DFT-HSE06 gives the germanium-zinc pair (Ge_Si–Zn_Si) in diamond cubic elemental silicon (space group Fd-3m, No. 227) (charge 0, spin 1, about Cs symmetry, nucleus: Si with 3 Si at 2.33 to 2.35 Å and 1 Zn at 2.44 Å, 3.92 Å from the atom with the most spin, mean of 2 alike) (remark: the ground state is unsure; the isotropic part lacks core polarization) a smallest-magnitude principal value of the ²⁹Si hyperfine tensor of -22.8 MHz, an intermediate-magnitude principal value of the ²⁹Si hyperfine tensor of -23.6 MHz and a ²⁹Si principal hyperfine coupling constant of largest magnitude of -68.2 MHz.